Computed values

## Cd1 Mn1 O6 Ti2 (space group R3, rhombohedral), under biaxial strain of -0.75% in the (0001) plane
PBE results
strain normal to the (0001) plane: 0.674 %